At the DFT-r2SCAN level, Hf2Ge in I4/mcm (+3% uniaxial strain along [100]) shows a lattice constant c of 5.248 Å, a density of 12.18 g/cm³, a mean distance to the nearest neighbour of 2.763 Å, a shortest distance from Hf to its first shell of neighbours of 2.832 Å, a longest distance from Hf to its first shell of neighbours of 3.631 Å and a mean transverse strain of -0.640 %. In experiments on unstrained Hf2Ge (CuAl2 type, I4/mcm), a = 6.58, c = 5.37 Å.

At the DFT-HSE06 level, MgZnTe2 in P-4m2 shows a calculated smallest direct gap of 2.560 eV.

At the vdW-DF2 level, rhombohedral tungsten(III) oxide in R-3c, No. 167 (remark: doubtful: it includes the strain energy of another functional's geometry) shows a formation energy of -1.83 eV/atom.

At the rev-vdW-DF2 level, tetragonal GaInAg2Te4 in I-4, No. 82 (at 8 GPa) (remark: without LO-TO splitting) shows a highest zone-center phonon frequency of 226 cm-1.

At the DFT-r2SCAN level, rhombohedral Sc2GeSe in R-3m, No. 166 shows a resistivity from phonons at 300 K (in the basal plane) of 24.41 μΩ cm, a resistivity from phonons at 300 K (along c) of 27.35 μΩ cm, an electron-phonon coupling constant λ of 0.127 and an electrons' mean free path at 300 K of 19.52 nm.

At the DFT-r2SCAN level, orthorhombic RuMgO4 in Pnc2, No. 30 (+1.6% biaxial strain in the (001) plane) (remark: without LO-TO splitting) shows a highest zone-center phonon frequency of 710 cm-1.

According to DFT-PBEsol, rhombohedral SnCu2Cl6 in R3, No. 146 (+1.5% biaxial strain in the (0001) plane) has a calculated smallest direct gap of 0.748 eV.

At the DFT-r2SCAN level, CdZn2S3 in I-4m2 (-1.5% biaxial strain in the (001) plane) shows a strain normal to the (001) plane of 1.870 %.

According to DFT-PBEsol, orthorhombic Ga3P2As in Imm2, No. 44 has a shear modulus (Hill average) of 49.79 GPa, a Young's modulus (Hill average) of 123.6 GPa, a Poisson's ratio (Hill average) of 0.241, a Vickers hardness (empirical estimate) of 7.518 GPa and a longitudinal speed of sound in a polycrystal of 5.646 km/s.

According to r2SCANh, monoclinic CaGe3S4 in Pm, No. 6 (+2.4% biaxial strain in the (010) plane) has a calculated band gap of 1.22 eV.

At the DFT-r2SCAN level, monoclinic Fe5Ge in C2/m, No. 12 shows a density of states within about 0.4 eV of the Fermi level of 0.546 states/eV per atom, a spin polarisation near the Fermi level of -36.53 % and a largest spin moment on one atom of 2.805 μB.

According to PET-MAD-S 1.6 (machine-learned potential), trigonal AlGa4InN6 in P3m1, No. 156 has a shear modulus (Hill average) of 97.64 GPa, a Young's modulus (Hill average) of 248.6 GPa, an elastic constant C11 of 324.4 GPa, an elastic constant C12 of 122.5 GPa, an elastic constant C13 of 94.17 GPa and an elastic constant C33 of 372.9 GPa.

At the vdW-DF-cx level, orthorhombic InLa2Si2 in Immm, No. 71 shows a density of states within about 0.2 eV of the Fermi level of 0.665 states/eV per atom.

At the BEEF-vdW level, orthorhombic NiIrMo2 in Pmmm, No. 47 shows a density of states within about 0.2 eV of the Fermi level of 0.761 states/eV per atom and a mean Fermi velocity of 3.731 10⁵ m/s.

At the DFT-r2SCAN level, rhombohedral ZnRh3Sr2 in R-3m, No. 166 (on the lattice of La2Rh3Zn) shows a mean distance to the nearest neighbour of 2.715 Å and a mean distance from the Sr site to its 16 nearest neighbours of 3.236 Å.

According to DFT-PBEsol, BiGaO2S in P4mm has an elastic constant C13 of 62.33 GPa, an elastic constant C33 of 135.8 GPa, an elastic constant C44 of 30.76 GPa, a Poisson's ratio (Hill average) of 0.317, a longitudinal speed of sound in a polycrystal of 4.816 km/s and a transverse speed of sound in a polycrystal of 2.494 km/s.